Computed values

## hexagonal Y2O3(0001) surface in P-3m1, #164, film 5.8 angstroms in thickness
DFT-LDA results
VBM depth below vacuum: 6.69 eV

## SnPtS2Se2 in P3m1, #156, N substitutional on S (next to 3 Pt), 1 of 8 replaced
PBE+D3(BJ) results
lattice parameter a: 3.686 Å
lattice parameter c: 10.63 Å
⟨d⟩ from the doped site to its 3 NNs: 2.172 Å
change in cell volume per atom: -1.790 %

## lead zirconium titanium oxide (Pb2ZrTiO6) in P4mm, #99, neutral Li interstitial defect, 30-atom supercell
DFT-LDA results
theoretical largest Eg near the Fermi energy: 2.248 eV
theoretical E_gap (HOMO-LUMO): 0.000 eV

## MoReS2Te2 in Imm2, #44
GGA-PBE results
enthalpy of formation: -0.48 eV/atom